DFT results

| Compound | Symmetry | System | Theory | Remark | Result |
|---|---|---|---|---|---|
| As2Mg2O8Sr | R-3 | - | r2SCAN | - | direction-averaged hole mass m_h (harmonic mean) 3.066 m0 |
| ClCs4I4Tl | I4 | - | PET-OMat-S (machine-learned potential) | - | E_form -1.58 eV/atom |
| Al2BeN4Si | I-42m | - | PET-OMat-S (machine-learned potential) | - | average volume per atom 9.6 Å³ per atom |
| MgPtZn | Pm | - | vdW-DF2 | - | E_form -0.59 eV/atom |
| AuSn | Fddd | - | PBEsol | without LO-TO splitting | highest phonon wavenumber at q = 0 (without LO–TO splitting) 146 cm-1 |
| Ir2Rh2Cu | Cm | at 20 GPa | PET-OMAD-S (machine-learned potential) | - | wavenumber of the lowest-lying optical phonon at the Brillouin zone centre (negative if imaginary) 167.4 cm-1 |
| AgLuZn2 | Fm-3m | - | PET-OMat-S (machine-learned potential) | - | wavenumber of the lowest-lying optical phonon at the Brillouin zone centre (negative if imaginary) 91.21 cm-1 |
| CsCl-type ruthenium aluminide | - | applied [001]–[110] shear of +3% | optB88-vdW | - | wavenumber of the lowest-lying optical phonon at the Brillouin zone centre (negative if imaginary) 273.9 cm-1 |
| Cd3HgS3Se | Amm2 | - | MS0 | - | average volume per atom 26.5 Å³ per atom |
| As5B2Ga2In | R3m | - | PET-OMAD-S (machine-learned potential) | - | C44 39.85 GPa; Poisson's ratio ν_H in the Hill approximation 0.270; Vickers hardness predicted by an empirical model 6.244 GPa; longitudinal wave velocity of the polycrystalline aggregate 4.915 km/s; polycrystalline shear wave velocity 2.759 km/s; Debye temperature Θ_D from the average sound velocity 337.4 K |
| Al2CsRbS4 | C2 | -2% [010] uniaxial strain | N12-SX | - | computed band-gap energy 4.58 eV |
| MgCN2 | R-3m | - | r2SCAN | - | average volume per atom 10.8 Å³ per atom |